Simulation summary

formula  symmetry  system  method  remark  result
MgZr3Pd12  P4/mmm  -  r2SCAN-L  -  electronic density of states near the Fermi level (within about 0.4 eV) 0.365 states/eV per atom
Ag$_4$CaP$_2$  Cmmm, No. 65  Si substitutional on P ($\mathrm{Si_{P}}$), 25% Si  MS-PBEl  -  electronic density of states near the Fermi level (within about 0.4 eV) 0.236 states/eV per atom
FePt$_3$  P4/mmm, No. 123  Ir substitutional on Fe ($\mathrm{Ir_{Fe}}$), 1 in 8  DFT-r2SCAN  -  electronic density of states near the Fermi level (within about 0.4 eV) 0.829 states/eV per atom; degree of spin polarisation around E$_F$ -2.62 %; net spin magnetic moment per cell 4.809 μ_B; largest local spin magnetic moment μ$_{spin}$ 3.535 μ_B
Ge$_2$NbSb$_2$V  P4mm, No. 99  Zr substitutional on Nb ($\mathrm{Zr_{Nb}}$), 1 in 4  MS-PBEl  -  electronic density of states near the Fermi level (within about 0.4 eV) 0.314 states/eV per atom
Ga$_2$Ti  I4$_1$/amd, No. 141  -  DFT-HSE06  -  electronic density of states near the Fermi level (within about 0.4 eV) 0.296 states/eV per atom
Sc6GeSe2S3  C2/m  Zr substituting for Sc (site 2 of 2), 1 in 18  DFT-HSE06  -  electronic density of states near the Fermi level (within about 0.4 eV) 0.345 states/eV per atom
ScZn$_2$  P$\bar{6}$2m, No. 189  neutral Zn vacancy ($\mathrm{V_{Zn}}$) (next to 3 Sc and 6 Zn), 27-atom cell  DFT-r2SCAN  -  electronic density of states near the Fermi level (within about 0.4 eV) 0.554 states/eV per atom
MgZnGa6  P4/mmm  neutral Mg vacancy, 32-atom cell  DFT-PBEsol  -  electronic density of states near the Fermi level (within about 0.4 eV) 0.369 states/eV per atom
tetragonal O$_3$RuSr  I4/mcm, No. 140  Al substitutional on Ru ($\mathrm{Al_{Ru}}$), 25% Al  DFT-r2SCAN  -  electronic density of states near the Fermi level (within about 0.4 eV) 0.173 states/eV per atom; degree of spin polarisation around E$_F$ -69.54 %; net spin magnetic moment per cell 7 μ_B; largest local spin magnetic moment μ$_{spin}$ 1.466 μ_B
L10 MnPd  P4/mmm, No. 123  Pb substitutional on Mn ($\mathrm{Pb_{Mn}}$), 1 in 16  DFT-PBEsol  -  electronic density of states near the Fermi level (within about 0.4 eV) 0.498 states/eV per atom; degree of spin polarisation around E$_F$ 1.32 %; net spin magnetic moment per cell 3.764 μ_B; largest local spin magnetic moment μ$_{spin}$ 3.795 μ_B
SnZr$_2$  I4/mmm, No. 139  -  DFT (LDA)  doubtful: the average over energy may be far from the value at the Fermi level itself, and can even change the other way  electronic density of states near the Fermi level (within about 0.4 eV) 0.904 states/eV per atom
B$_3$Pd$_7$  P6$_3$mc, No. 186  P substitutional on B ($\mathrm{P_{B}}$), 1 in 12  r2SCAN+D3(BJ)-ATM  -  electronic density of states near the Fermi level (within about 0.4 eV) 0.322 states/eV per atom